First-principles data

1. hydroxylated (-111) face of monoclinic-phase HfO2 bearing 2.3 terminal and 2.3 bridging OH groups per square nanometer, surface Hf atom (bonded to 6 O, and to O of the adsorbate; 1.8 Å below the adsorbate-free surface's top heavy atom) beside intact adsorbed tBuOH, surface coverage 0.76 nm⁻²: r2SCAN ΔSCF on r2SCAN+rVV10 geometries (remark: its lab check passed, but had no case like this; less sure for a transition metal in a compound) Hf 4f7/2 CLS relative to the substrate component 0.24 eV, Hf 4f7/2 core-level shift excluding final-state screening, relative to the same line of the substrate 0.19 eV, relaxation contribution to the Hf 4f7/2 chemical shift with respect to the substrate peak 0.05 eV